Calculated properties

optB88-vdW//rev-vdW-DF2 gives the reaction CHC* → CH* + C* on Ru(0001) precovered with 3.9 CO per nm² (lateral cell area: 1.02 nm²) (remark: not checked against measurements) a reaction energy with each species adsorbed separately of -0.18 eV.
optB88-vdW//rev-vdW-DF2 predicts that the reaction Ti(CH3)2(Cp)* → Ti(CH3)2* + (Cp)* on Si-terminated C54-TiSi2(111) (remark: this method puts whole depositions too far uphill; the surface itself rearranges) has a reaction energy with each species adsorbed separately of 0.35 eV.
RPBE//rev-vdW-DF2 gives the reaction Ni(dmap)* → Ni(CH3N(CH2)CH2CH(CH3)O)* + H* on Ni-terminated δ-Ni2Si(100) (axes b < a < c) (dmap: 1-dimethylamino-2-propoxide) (remark: this method puts whole depositions too far uphill) a reaction energy with each species adsorbed separately of 0.79 eV.
r2SCAN+rVV10 gives the reaction Si-O + H2O → Si-OH + H-O of one molecule with one Si-O bond in a-SiO2 (1 OH per 6 Si, Si36O75H6 supercell) (attack on Si bonded to 4 O, cleaving one typical 1.62 Å bond to O that bridges 2 Si at 142°) (remark: this method missed its lab check on reaction energies; the glass is a bond-switching model) a Δ_rE relative to the infinitely separated molecule and glass, negative if exoergic of 0.05 eV.